Computed values

r²SCAN+rVV10 run on Ir(111) with a terrace Br density of 1.0 per nm², etch step *IrBr + *Br → IrBr2(g) (the Ir is an adatom, and takes Br from the terrace), cell area 1.02 nm² (remark: not checked against measurements; the open-shell product is less sure) finished: net reaction energy after product desorption = 5.01 eV, E_des of the gaseous product = 4.78 eV
optB88-vdW//r²SCAN+rVV10 run on clean Ru(0001), reaction HfI4 → HfI4* (between the inhibitors) at a full inhibitor layer of bis(dimethylamino)dimethylsilane (bound by SiMe2(NMe2)2 → SiC6H17N2* + ½ H2; 1.9 per nm²), supercell area of 1.57 nm² (remark: not checked against measurements; the inhibitors move aside, over an unknown barrier) finished: energy of the adsorbed products relative to the separated reactants = -2.10 eV
r²SCAN+rVV10//rev-vdW-DF2 run on reaction HI* → H* + I* on Sc/Si-terminated ScSi(010) (axes c < a < b) (remark: not checked against measurements; the program warned about an electronic state) finished: reaction energy at infinite separation of the adsorbed species = -2.64 eV
rev-vdW-DF2 run on the reaction MoCpN(CO)* → MoN(CO)* + (Cp)* on Mo(110) (remark: this method puts whole depositions too far uphill) finished: reaction energy at infinite separation of the adsorbed species = 0.40 eV
rev-vdW-DF2//r²SCAN+rVV10 run on otherwise clean (10-10)-oriented GaN surface, reaction H* + H* → H2(g) (recombinative desorption) at two top atoms that surface each other across a trough (Ga-H and N-H), surface supercell of 1.32 nm² (remark: not checked against measurements) finished: energy of reaction to the separated products = 1.29 eV, E_rxn, adsorbed final state, no desorption = 1.18 eV, product desorption energy = 0.11 eV
RPBE//rev-vdW-DF2 run on the reaction SiH3I* → SiH3* + I* on Ni-terminated δ-Ni2Si(100) (axes b < a < c) (remark: not checked against measurements) finished: reaction energy at infinite separation of the adsorbed species = -0.80 eV
optB88-vdW//r²SCAN+rVV10 run on bare Co(0001), reaction EtOH → OEt* + H* (by O-H scission; EtOH = ethanol), 0.84 nm² cell (remark: not checked against measurements) finished: energy of the adsorbed products relative to the separated reactants = -1.35 eV
optB88-vdW//r²SCAN+rVV10 run on methylated amorphous SiO2 (a model of SiOCH), with 2.8 Si-CH3 and 1.4 OH per nm², carrying the product of O-H* + Ru(cymene)(chd) → O-Ru(cymene)(chd·H)*, reaction Ru(cymene)(chd·H)* + H2 → RuH(cymene)* + chd·H2, supercell area of 1.45 nm² (remark: not checked against measurements; one patch of a glass that a learned potential made; the slab may have a lower form) finished: energy of the adsorbed products relative to the separated reactants = -0.04 eV, net reaction energy with reactants and products at infinite separation = 0.55 eV, by-product desorption energy = 0.59 eV
optB88-vdW//rev-vdW-DF2 run on CHCC* dissociation to CH* + C2* on NiSi₂(111)-Si (remark: not checked against measurements) finished: reaction energy at infinite separation of the adsorbed species = 0.93 eV
RPBE//r²SCAN+rVV10 run on silicon (100)-(2×1) with a single chlorine on each dimer atom, etch step Cl2(g) → Cl (near the surface, with no covalent bond to it) + Cl (on a further Si), with none of the surface's bonds parted (the first reaction of Cl2 near the Si-Ge back bond of (*Ge)SiCl3; once the site has reacted with 2 Cl2; Ge in place of three of the site's Si neighbours), cell area 1.18 nm² (remark: not checked against measurements; includes the strain of a crowded layer; the product is barely a minimum) finished: E(product) − E(separated reactants) = 2.00 eV
HSE06-D3(BJ)//r²SCAN+rVV10 run on amorphous HfO₂ with 6.7 OH per 100 Å² of surface, reaction O-H* + Hf(NMe2)4 → O-Hf(NMe2)3* + HNMe2 (Hf(NMe2)4 = tetrakis(dimethylamido)hafnium) at a full inhibitor layer of butanethiol (bound by BuSH + OH* → C4H9S* + H2O; 3.3 per nm²), less one molecule per cell,, supercell area of 1.19 nm² (remark: not checked against measurements; one patch of a glass that a learned potential made) finished: energy of the adsorbed products relative to the separated reactants = -1.93 eV
r²SCAN on r²SCAN+rVV10 geometries run on amorphous-phase MgSiO₃, reaction Mg-O + H2O → Mg-OH + H-O of one molecule with one Mg-O bond, at one 1.97 Å bond picked for a low transition state and for a low product, with the attacked Mg bonded to 4 O, and the leaving O to 1 Si and 2 Mg at angles of 91° and 141° to the bond (remark: the same calculation in r2SCAN+rVV10 missed its lab check on reaction energies; a learned potential made the glass; other bonds change too; the search is unsure in glasses with a metal; the attacked bond doesn't fully break) finished: energy change on reaction, starting from the free gas and the gas-free glass (negative when favoured) = -0.93 eV
r²SCAN+rVV10//rev-vdW-DF2 run on reaction Mo(N(CH3)2)2* → Mo(CH3NCH2)(N(CH3)2)* + H* on Si-terminated tetragonal MoSi2(112) (remark: this method puts whole depositions too far uphill) finished: reaction energy at infinite separation of the adsorbed species = 0.10 eV
r²SCAN+rVV10 run on clean Rh(111), reaction GeH4 → GeH3* + H* (dissociative adsorption), surface supercell of 0.99 nm² (remark: not checked against measurements; other bonds change too; r2SCAN+rVV10's magnetism here may be an artefact) finished: energy of the product relative to the separated reactants = -3.99 eV
r²SCAN+rVV10//rev-vdW-DF2 run on elementary step COH* → CO* + H* at the Ni/Si-terminated (111) surface of NiSi (remark: not checked against measurements) finished: reaction energy at infinite separation of the adsorbed species = -0.91 eV
rev-vdW-DF2//r²SCAN+rVV10 run on pristine (100) surface of TiN, reaction RuCp2 → C10H9Ru* + H* (by C-H scission, on the surface's metal atoms; RuCp2 = bis(cyclopentadienyl)ruthenium) at a full inhibitor layer of aniline (bound by aniline → C6H6N* + ½ H2; 4.5 per nm²), less one molecule per cell,, supercell area of 1.78 nm² (remark: not checked against measurements; other bonds change too) finished: energy of the adsorbed products relative to the separated reactants = -0.05 eV